1. PdTaHg (space group P4/nmm, #129), fixed HgHfPd cell: GGA-PBEsol lowest optical phonon at the zone centre (negative if imaginary) 40.05 cm⁻¹
2. InAuSb2 (space group Pmm2), on the lattice of InGaSb2: HSE (remark: doubtful: the cells may differ in a second way, such as a distortion that only some of them made, so their differences needn't come from the stated change) lowest optical phonon at the zone centre (negative if imaginary) 18.24 cm⁻¹
3. HgZn4SSe4 (space group R3m), -1% biaxial strain in the (10-10) plane: HSE lowest optical phonon at the zone centre (negative if imaginary) 24.71 cm⁻¹
4. PtHfGe<sub>2</sub> (space group P4/nmm, #129), fixed HfCoGe<sub>2</sub> cell: PET-OMat-S (machine-learned potential) lowest optical phonon at the zone centre (negative if imaginary) 68.78 cm⁻¹
5. Al<sub>3</sub>CuTi<sub>2</sub> (space group R-3m, #166), biaxial ε<sub>∥</sub> = +0.75%, (11-20) plane: GGA-PBEsol lowest optical phonon at the zone centre (negative if imaginary) 111.5 cm⁻¹
6. BiTeS (space group C2/m, #12): GGA-PBEsol lowest optical phonon at the zone centre (negative if imaginary) 27.69 cm⁻¹
7. NiGeO<sub>3</sub> (space group R3c, #161): rigid-ion Morse (force field) (remark: not the ground state) lowest optical phonon at the zone centre (negative if imaginary) 160.6 cm⁻¹
8. Al5Sb3As2 (space group Cm), +2.25% biaxial strain in the (001) plane: SevenNet-0 (machine-learned potential) lowest optical phonon at the zone centre (negative if imaginary) 66.88 cm⁻¹
9. D0a Cu<sub>3</sub>Ti, -2% [010] uniaxial strain: GGA-PBEsol lowest optical phonon at the zone centre (negative if imaginary) 115.9 cm⁻¹
10. GaTiAs (space group P4/nmm, #129): GGA-PBEsol lowest optical phonon at the zone centre (negative if imaginary) 82.53 cm⁻¹, resistivity from phonons at 300 K (in the basal plane) 31.40 μΩ cm, resistivity from phonons at 300 K (along c) 51.09 μΩ cm, electron-phonon coupling constant λ 0.933, electrons' mean free path at 300 K 3.091 nm
11. TiZnAgCuS<sub>4</sub> (space group I-4, #82): GGA-PBEsol lowest optical phonon at the zone centre (negative if imaginary) 53.19 cm⁻¹
12. FeSi<sub>2</sub> (iron disilicide) (space group I4/mcm, #140): r²SCAN (remark: not the ground state) lowest optical phonon at the zone centre (negative if imaginary) 214.8 cm⁻¹